First-principles data

Compound  Space group  System  Method  Result
AgSc4AlSe8  P-42m  +2.4% uniaxial strain along [100]  PBEsol  strain energy 0.694 meV per atom; σ_uniaxial (tensile > 0) 0.369 GPa
Ti2Zr2O  P4/mmm  biaxially strained by +1.6% in the (110) plane, cell otherwise fixed  MACE-MPA-0 (machine-learned potential)  strain energy 8.238 meV per atom; average in-plane stress (tensile positive) 4.727 GPa